First-principles data

Within DFT-r2SCAN, NaHoP2O7 (P21/c) is found to have a formation energy of -2.89 eV per atom. Tl2Cu2SnS4 (Ibam, orthorhombic) was studied in DFT-r2SCAN, where its effective mass of electrons equals 0.38 mₑ. KGdMgTe3 (Cmcm, orthorhombic) was studied in r2SCAN+rVV10, where its a-axis hole effective mass equals 0.37 mₑ, its hole eff. mass (b direction) equals 1.5 mₑ and its hole effective mass along [001] equals 2.2 mₑ. LaPtZn (P-62m, hexagonal) was studied in DFT-r2SCAN, where its mean Bader atomic volume of lanthanum equals 21.3 Å^3, its mean Bader atomic volume of platinum equals 26.9 Å^3 and its mean Bader atomic volume of zinc equals 17.0 Å^3. Within DFT-r2SCAN, MgNiPdIn (F-43m, cubic) is found to have a shear modulus μ of 35.6 GPa, a modulus of elasticity of 97.4 GPa, a lateral contraction ratio ν of 0.37, a density of 8.12 g/cc, a bulk modulus (K) of 122 GPa and a universal elastic anisotropy index of 5.5. Within DFT-r2SCAN, Ba2Sr3Mg2 (Cmmm, orthorhombic) is found to have a Vzz(Ba) of 1.39 ×10²¹ V/m², a quadrupole asymmetry parameter for barium of 0.58, a size of the Ba NMR quadrupolar coupling CQ of 7.91 MHz, a maximum barium nuclear quadrupole resonance (NQR) frequency of 4.17 MHz, a Vzz(Mg) of 0.24 ×10²¹ V/m² and a quadrupole asymmetry parameter for magnesium of 0.27. Y2ZnSb (Amm2, orthorhombic) was studied in r2SCAN+rVV10, where its absorptive part ε2 of the interband dielectric function averaged from 800 to 2500 nm equals 19. Sr2MnTe3 (Pnma, orthorhombic) was studied in DFT-HSE06, where its theoretical band-gap energy equals 2.16 eV. Cu2MgV2O8 (C2/m, monoclinic) was studied in r2SCAN+U, where its formation energy equals -2.00 eV per atom. Within r2SCAN+rVV10, C30H30N4O8 (P-1, triclinic) is found to have a minimum hydrogen–oxygen bond distance d_min of 0.99 Å, a minimum carbon–hydrogen bond distance d_min of 1.08 Å, a minimum carbon–oxygen bond distance d_min of 1.23 Å, a minimum carbon–nitrogen bond distance d_min of 1.33 Å and a shortest C–C distance of 1.37 Å. Within r2SCAN+rVV10 shifted to the HSE06 gap, KCeHg2Br8 (P-1, triclinic) is found to have a refractive index extrapolated to infinite wavelength of 1.82, an electronic dielectric constant of 3.30, an index of refraction n for 589 nm light of 1.85, a zero-frequency electronic birefringence Δn(0) of 0.153, a 589 nm birefringence of 0.164 and an Abbe number of 33. Within DFT-r2SCAN, SrCrCoP2 (I-4m2, tetragonal) is found to have a mean Bader atomic volume of strontium of 18.4 Å^3, a mean Bader atomic volume of chromium of 11.1 Å^3, a mean Bader atomic volume of cobalt of 12.9 Å^3 and a mean Bader atomic volume of phosphorus of 22.9 Å^3. Y2TiAl3 (R-3m, rhombohedral) was studied in DFT-r2SCAN, where its d ln μ/d ln V of the magnetic moment μ equals 2.33 and its bulk modulus (K) equals 81.7 GPa. Zr3Ni4Bi2Sb2 (I-42m) was studied in DFT-r2SCAN, where its minimum zirconium–nickel bond distance d_min equals 2.55 Å, its minimum nickel–bismuth bond distance d_min equals 2.62 Å and its minimum nickel–antimony bond distance d_min equals 2.65 Å. Ti2RuRh9 (P4/mmm, tetragonal) was studied in DFT-r2SCAN, where its reflectance dip wavelength equals 540 nm and its reflectivity at the bottom of the spectral dip equals 70 %. Within r2SCAN+U shifted to the HSE06 gap, Ba2Mn(AsO4)2 (P-1, triclinic) is found to have a refractive index extrapolated to infinite wavelength of 1.76, an electronic dielectric constant of 3.11, an index of refraction n for 589 nm light of 1.79, a zero-frequency electronic birefringence Δn(0) of 0.062, a 589 nm birefringence of 0.065 and an Abbe number of 45. Within r2SCAN+U, Na3FeO3 (Cc, monoclinic) is found to have a theoretical direct band gap of 2.78 eV. TlPbCuAs2S5 (P-1) was studied in DFT-r2SCAN, where its size of the Cu NMR quadrupolar coupling CQ equals 39.3 MHz and its maximum copper nuclear quadrupole resonance (NQR) frequency equals 19.9 MHz. Pd2Pt8Cu (C2/m, monoclinic) was studied in DFT-r2SCAN, where its N_4d(EF) of Pd in states/(eV·Pd atom) equals 1.12, its N_5d(EF) of Pt in states/(eV·Pt atom) equals 1.25 and its N_3d(EF) of Cu in states/(eV·Cu atom) equals 0.46. SrIn2Cl4 (C2/m, monoclinic) was studied in r2SCAN+rVV10, where its mean atoms-in-molecules (AIM) charge on Sr equals 1.62 e, its mean atoms-in-molecules (AIM) charge on In equals 0.78 e and its mean atoms-in-molecules (AIM) charge on Cl equals -0.80 e. Within r2SCAN+U, YBi2NiO6 (R3, rhombohedral) is found to have a rate of change of the band gap with pressure of 12.9 meV/GPa, a theoretical dE_g/d ln V of -1.53 eV, a theoretical logarithmic volume derivative of the minimum direct bandgap of -0.38 eV, a d ln μ/d ln V of the magnetic moment μ of 0.05 and a bulk modulus (K) of 118 GPa. Within r2SCAN+rVV10 shifted to the HSE06 gap, C15H13BrO3S (P2_1, monoclinic) is found to have a refractive index extrapolated to infinite wavelength of 1.94, an electronic dielectric constant of 3.75, an index of refraction n for 589 nm light of 2.15, a zero-frequency electronic birefringence Δn(0) of 0.298, a 589 nm birefringence of 0.545 and a threshold energy for direct absorption of 1 per micrometer of 2.52 eV. CsPuH2Cl8 (P-1) was studied in r2SCAN+rVV10, where its magnetization M equals 0.00 μB/atom. Within DFT-r2SCAN, trimanganese silicide (Pmmn, orthorhombic) is found to have a magnetization M of 0.51 μB/atom. Y2Pd3 (Immm, orthorhombic) was studied in DFT-r2SCAN, where its Vzz(Y) equals -3.64 ×10²¹ V/m² and its quadrupole asymmetry parameter for yttrium equals 0.86. germanium monosulfide (P6_3mc, hexagonal) was studied in r2SCAN+rVV10, where its mean Bader atomic volume of germanium equals 21.2 Å^3 and its mean Bader atomic volume of sulfur equals 25.8 Å^3. Within DFT-r2SCAN, Mg2AuGe (Pmmn, orthorhombic) is found to have a reflectance at 450 nm of 75 %, a reflectance at 550 nm of 80 %, a reflectance at 633 nm of 81 % and a reflectance at 650 nm of 81 %. Within DFT-r2SCAN, BaIrPd2Ga4 (R-3m, rhombohedral) is found to have a formation energy of -0.58 eV per atom. Within DFT-r2SCAN, Ba3ThZr2O9 (P-3m1) is found to have a mh (∥ ab) of 1.5 mₑ and a hole effective mass along [001] of 1.1 mₑ. Within DFT-r2SCAN, Zr4Ti3 (P6_3/m, hexagonal) is found to have a N_4d(EF) of Zr in states/(eV·Zr atom) of 0.89 and a N_3d(EF) of Ti in states/(eV·Ti atom) of 0.85. Sr2BN2H (Pnma, orthorhombic) was studied in DFT-r2SCAN, where its electron effective mass along a equals 1.0 mₑ, its electron m* (∥ b) equals 1.5 mₑ and its effective mass of electrons along the crystallographic c axis equals 1.6 mₑ. Within DFT-r2SCAN, Cr2Pd4Au3 (C2/m, monoclinic) is found to have a shear modulus μ of 53.1 GPa, a modulus of elasticity of 143 GPa, a lateral contraction ratio ν of 0.35, a density of 13.1 g/cc, a bulk modulus (K) of 157 GPa and a universal elastic anisotropy index of 0.92.